Crystal & Symmetry & Case & Method & Remark & Result \\
\hline
Rh (rhodium) & - & substitutional Ru atom ($\mathrm{Ru_{Rh}}$) & r2SCAN & the same calculation in PBEsol missed its lab check & triply degenerate eigenvalue of the elastic dipole tensor (> 0 for dilatation of the crystal) -0.4 eV \\
the gas-phase dissociative electron attachment e⁻ + AlF3(PMe3) → AlF3⁻ + PMe3 & - & - & ωB97M-V//ωB97X-D3(BJ) & not checked against measurements & thermochemical onset at 0 K 0.64 eV \\
aqueous-phase [Hg(C$_{2}$H$_{8}$N$_{2}$)(H$_{2}$O)$_{3}$]2+ & - & distorted square pyramidal, singlet, ligand bound by 2 amine N; ligand, in any protonation state: ethylenediamine & ωB97M-V/SMD//B3LYP-D4 with no outer waters & - & lowest Wiberg bond order from Hg to the ligand's amine N 0.24; highest Wiberg bond order from Hg to the ligand's amine N 0.25; lowest Hg–OH2 Wiberg bond index 0.06; largest Hg–water Wiberg bond order 0.18 \\
a-In–Ga–Zn–O with cation ratio In:Ga:Zn = 1:3:2 & - & Ga atom (bonded to 5 O; 2.44 Å from the defect) at an O vacancy holding two H (charge +2; as one H on metal and a hydroxyl; the missing O was bonded to 1 Ga and 3 Zn; nearest metals Ga at 1.7 Å, Zn at 2.1 Å, Zn at 2.2 Å, Zn at 2.7 Å and Ga at 3.0 Å) & r2SCAN & not checked against measurements; a learned potential made the glass; includes a lasting rearrangement of the glass; without the cell's charged background, about 0.2 eV higher per unit of positive charge; with the core hole its sign may differ & initial-state chemical shift of the Ga 1s binding energy from its mean in the defect-free film -0.02 eV; ΔE$_{B}$(Ga 1s, initial state) with respect to the same site in the defect-free cell 0.03 eV \\
α-cristobalite SiO2(101) with 4.9 single silanols per nm² & - & O atom (in C4H10AlO; bonded to C and Al; accepting an H bond from O) of the adsorbed product of the step O-H* + AlMe2(OiPr) → O-AlMe(OiPr)* + CH4, coverage 0.61 per nm² & HSE06 ΔSCF on r2SCAN+rVV10 geometries & not checked against measurements; the product may have lower forms & ΔBE(O 1s) vs. O bonded to C and Al in AlMe2(OiPr)(g) -0.05 eV \\
w-GaN:Lu with Lu at 8.33% of cation sites & - & (0001)-oriented film at +3% epitaxial strain, biaxial, one Ga$_{44}$Lu$_{4}$N$_{48}$ special quasirandom structure, uniform switching through the hexagonal layered (h-BN-type) phase & PBEsol & not checked against measurements & ΔE$_{sw}$ (switching barrier) 354.2 meV per formula unit; reaction energy of polarization switching, E$_{final}$ − E$_{initial}$, without dopant rearrangement 0.1 meV per formula unit; ferroelectric polarization P$_{s}$ along c, half of the total reversal 2P_s 116.7 μC cm⁻² \\
the gas-phase ion-pair formation e⁻ + MoOCl3 → MoCl3⁺ + O⁻ + e⁻ & - & - & PBE0-D3(BJ)//ωB97X-D3(BJ) & not checked against measurements & thermochemical onset at 0 K 13.44 eV \\
RhAl & Pm-3m & off-center C on Rh's site & PBEsol + defect scattering theory & not checked against measurements; may not be converged with the cell's size & residual resistivity increase per at.% of defects, dilute limit 36.0 μΩ cm per at.% \\
HfZrO4 & Pc & Al on Zr's site next to a vacancy of O, polar orthorhombic phase, Hf and Zr in alternate (001) planes, charge +2, spin 1/2, on the O site with 2 Hf and 2 Zr at a mean 2.19 Å, about C1 symmetry, nucleus: Zr with 7 O at 2.04 to 2.29 Å, 3.69 Å from the atom with the most spin & PBEsol on HSE06 geometries & the isotropic part lacks core polarization & Zr-91 spin-dipolar hyperfine constant A$_{dip}$ (A∥ = A$_{iso}$ + 2A_dip) -0.32 MHz \\
Ru(0001), with a quarter layer of O in hcp hollows (2×2) & - & reaction BuSH → SBu* + H* (by S-H scission, with the H going to the surface's O; BuSH = butanethiol), 1.01 nm² cell & r2SCAN+rVV10 & this method missed its lab check on barriers & activation energy E$_{a}$ referenced to the adsorbed state 0.52 eV; TS energy relative to separated reactants -1.38 eV \\
a-In–Ga–Zn–O with cation ratio In:Ga:Zn = 1:4:1 & - & O atom (bonded to 2 In and 1 Ga; 2.98 Å from the defect) at interstitial H (charge -1; as H on metal; nearest metals Ga at 1.6 Å, Ga at 2.9 Å, Ga at 3.1 Å, In at 3.2 Å and In at 3.2 Å) & HSE06 on r2SCAN geometries & such values missed their lab check; a learned potential made the glass; usually not the lowest form at this charge; includes a lasting rearrangement of the glass & ¹⁷O quadrupole coupling C_Q (eQV_zz/h) -4.35 MHz \\
β-silicon nitride & P6$_{3}$/m & substitutional B impurity at the N site ($\mathrm{B_{N}}$), 2c Wyckoff site, 3 Si neighbors, mean distance 1.73 Å & DD-RSH-CAM & - & transition level ε(2+/1+) measured from the VBM 0.89 eV; transition level ε(2+/1+) measured down from the CBM 6.00 eV; transition level ε(1+/0) measured from the VBM 1.44 eV; transition level ε(1+/0) measured down from the CBM 5.45 eV; transition level ε(0/1−) measured from the VBM 4.33 eV; transition level ε(0/1−) measured down from the CBM 2.55 eV \\
LaB6 & Pm-3m & r2SCAN structure & r2SCAN + spin-orbit coupling & - & ballistic conductance per unit area across the (001) plane 0.475 ×10¹⁵ S/m²; ballistic conductance per unit area across the (110) plane 0.441 ×10¹⁵ S/m²; ballistic conductance per unit area across the (111) plane 0.451 ×10¹⁵ S/m² \\
CH$_{2}$C(CH)NC(CH$_{3}$)NC(CH$_{2}$)CH$_{2}$* → CH$_{2}$C(CH$_{2}$)NC(CH$_{3}$)NCCH$_{2}$* + CH* on Ni-terminated δ-Ni$_{2}$Si(100) (b < a < c) & - & - & optB88-vdW//rev-vdW-DF2 & not checked against measurements & Δ$_{r}$E for separately adsorbed species 0.73 eV \\
Cu_i in amorphous Sc$_{2}$O$_{3}$ & - & total cell charge 0, mean over cells of the lowest-energy site & HSE06 on r2SCAN geometries & not checked against measurements; a learned potential made the glass; charge or spin leaves the guest in some cells & solution energy relative to a free Cu atom -0.56 eV \\
gas-phase dissociative ionization e⁻ + IrCp(C2H4)2 → IrCp(C2H4)⁺ + C2H4 + 2 e⁻ & - & - & r2SCAN-D4//ωB97X-D3(BJ) & not checked against measurements & thermochemical onset at 0 K 9.00 eV \\
bare tungsten(110) & - & HfCl4 adsorbed on a full inhibitor layer of N,N-dimethylaniline (bound by PhNMe2 → C8H10N* + ½ H2; 2.0 per nm²), 10 Pa gas pressure, 1.48 nm² cell & transition-state theory on optB88-vdW//r2SCAN+rVV10 & not checked against measurements; with estimated vibrations & lg θ$_{eq}$ for molecular adsorption at 250 °C, with no reactions considered -5.3 \\
Cl on O's site in amorphous In-Ga-Zn oxide (In:Ga:Zn = 5:1:3) & - & charge +1, as a chloride ion, with Cl bonded to In at 2.50 Å, In at 2.64 Å, Zn at 2.74 Å & r2SCAN & a learned potential made the glass & highest harmonic wavenumber of the defect with the host atoms frozen 258 cm⁻¹; Bader charge q$_{Bader}$ of that Cl -0.64 e \\
gas-phase CF$_{3}$CHF fragmentation yielding CF$_{3}$ and CHF & - & parent molecule: 1,2,2,2-tetrafluoroethyl radical & CCSD(T)//ωB97X-D3(BJ) & not checked against measurements & bond dissociation energy (BDE) at 0 K 3.83 eV \\
clean TiN(100) & - & reaction Ru(PhEt)(Et-chd) → Ru(PhEt)* + Et-chd* (Ru(PhEt)(Et-chd) = (1-ethyl-1,4-cyclohexadiene)(ethylbenzene)ruthenium) at a full inhibitor layer of acetylacetone (enol) (bound by Hacac → C5H7O2* + ½ H2; 3.4 per nm²), 10 Pa gas pressure, 1.78 nm² cell & transition-state theory on optB88-vdW//r2SCAN+rVV10 & not checked against measurements; a surface atom is drawn up, over an unknown barrier; from a constrained structure, not a true saddle; its electronic state is in doubt; with estimated vibrations & base-10 logarithm of the unimolecular rate constant from the adsorbed state in s⁻¹ at 250 °C -52.3 \\
the gas-phase ligand exchange PtCl2(CO)2 + SiH(CH3)3 → PtHCl(CO)2 + SiCl(CH3)3 & - & - & PBE0-D3(BJ)//ωB97X-D3(BJ) & not checked against measurements & ΔH$_{r}$(T = 298 K) -89.9 kJ mol⁻¹ \\
oxygen vacancy with incorporated fluorine near the interface between amorphous Al$_{2}$O$_{3}$ and the amorphous InGaZn$_{4}$O$_{7}$ beneath it & - & depth in a-Al$_{2}$O$_{3}$ = 0.2 Å, relative to interface 1 & HISS & one site in one model; not checked against measurements & binding energy with respect to atomic F (positive = exothermic binding) at E$_{F}$ = E$_{C}$ of amorphous InGaZn$_{4}$O$_{7}$ 5.88 eV \\
gas-phase DEA pathway of Pt(CO)$_{3}$(PH$_{3}$) with Pt(CO)$_{2}$(PH$_{3}$)⁻ as the ionic fragment and CO as the neutral fragment & - & - & B2GP-PLYP-D3(BJ)//ωB97X-D3(BJ) & not checked against measurements & thermochemical onset at 0 K 0.06 eV \\
aqueous oxidation of the Si-Ge bond of SiH-Ge at a corner of a ten-atom cage cut from silicon and capped with H, as on a (111) face, with Si elsewhere (a cluster model of SiGe) by H2O2 & - & multistep oxidation in 1 M etchant with 3 extra explicit solvent waters & ωB97M-V/SMD//B3LYP-D4 & this method missed its lab check; the change with temperature is unreliable; ωB97M-V's barriers for Ge and SiGe are far above those from measured etch rates & activation free energy at 80 °C (largest rise from the reactants or any earlier minimum) 150.0 kJ mol⁻¹; lg(k/s⁻¹) per bond from Eyring theory at 80 °C and c(etchant) = 1 mol/L -9.3 \\
the B20 CoSi(001) / about 10 Å of melt-quenched TaN / B20 CoSi(001) junction & - & the lowest in energy of 3 small samples, listed from the bottom up, close-packed rows parallel & RPBE & the same calculation in r2SCAN missed its lab check; a learned potential made the glass & rigid work of separation at the weakest rigid cut 3.58 J m-2; work of separation with relaxation, at the weakest rigid cut 2.98 J m-2; rigid work of separation (between the lower CoSi and the TaN) 3.64 J/m²; rigid work of separation (between the TaN and the upper CoSi) 3.96 J/m² \\
the gas-phase ion-pair formation e⁻ + NOI → NO⁺ + I⁻ + e⁻ & - & - & r2SCAN-D4//ωB97X-D3(BJ) & not checked against measurements & thermochemical onset at 0 K 7.58 eV \\
diamond cubic Si & Fd-3m & C on Si's site next to interstitial H, net spin 1 μB at charge 0 and 0 μB at charge -1 & r2SCAN & one charge would lose its carrier to a band; such barriers missed their lab check, and real ones can be far lower & classical electron-capture energy barrier from the crossing of the configuration-coordinate curves, initial charge 0 0.05 eV; Marcus barrier for electron capture in charge state 0 0.05 eV; Marcus-theory energy barrier to hole capture, initial charge -1 2.33 eV \\
formation of MoO$_{2}$Br* and NH$_{3}$* from MoO$_{2}$(NH$_{3}$)Br* on the Mo/N-terminated (001) facet of β-phase Mo$_{2}$N & - & - & optB88-vdW//rev-vdW-DF2 & this method puts whole depositions too far uphill; the program warned about an electronic state & Δ$_{r}$E for separately adsorbed species -0.07 eV \\
amorphous HfO2 with 6.7 OH per nm² & - & reaction Hf(OtBu)4 → Hf(OtBu)3* + OtBu* (Hf(OtBu)4 = tetrakis(tert-butoxo)hafnium), 2.39 nm² cell, gas at 10 Pa & transition-state theory on ωB97M-V//r2SCAN+rVV10 & r2SCAN+rVV10 missed its lab check on sticking probabilities; a higher saddle may lie on the way; an approximate top, which may be no true saddle; one patch of a glass that a learned potential made; the product can fall back, so it assumes a further step that takes 1 s; with estimated vibrations & log10 of the site-normalized net reaction rate in s⁻¹ at 150 °C, with competing channels neglected -4.9; log10 of the site-normalized net reaction rate in s⁻¹ at 250 °C, with competing channels neglected -3.9; log10 of the site-normalized net reaction rate in s⁻¹ at 350 °C, with competing channels neglected -3.8; log10 of the site-normalized net reaction rate in s⁻¹ at 450 °C, with competing channels neglected -6.1 \\
third intermediate in the aqueous cleavage of the Si-N bond of Si(NH2)F2-N(SiH3)2 (a cluster model of silicon nitride) by water (helped by H3PO4) & - & 3 further explicit waters, etchant at 1 mol/L, associative path; at this point: adduct & B3LYP-D4/C-PCM & - & Si-N bond distance (bond to the leaving group) 1.805 Å \\
amorphous In-Zn oxide (In:Zn = 1:1) & - & hydroxyl's O at interstitial H (charge +1) & r2SCAN with a full core hole & such values missed their lab check; a learned potential made the glass; some sites aren't minima in HSE06; most sites include a lasting rearrangement of the glass & O K-edge absorption centroid shift relative to the same atom without the defect, averaged over 15 sites 1.04 eV; ΔE$_{centroid}$ (O K-edge XAS, same atom with defect minus without, min over 15 sites) 0.72 eV; maximum signed shift among 15 sites of the O K-edge NEXAFS centroid from that of the same atom in the defect-free cell 1.65 eV; site-to-site variation in the centroid shift of the oxygen K-edge absorption spectrum (1σ, 15 sites) 0.26 eV; change in centroid energy of an atom's O K-edge absorption on introducing the defect, averaged over the 5 sites with a first coordination shell of 2 In and 1 Zn 1.07 eV; shift of the centroid of the O K-edge absorption (relative to the same atom without the defect, mean over the 4 sites where it's bonded to 3 In) 1.12 eV \\
perovskite (SrTiO$_{3}$)_4 containing 1 Sr-site La and 1 Ti-site Al & - & most stable candidate in the search, (001) layer of P1 symmetry locked in plane to the SrRuO$_{3}$ lattice & PBEsol & not checked against measurements; for one orientation of the dopants & lowest Γ-point optical phonon frequency (20-atom cell, no LO-TO splitting) 30 cm⁻¹; highest Γ-point optical phonon frequency (20-atom cell, without LO-TO splitting) 803 cm⁻¹ \\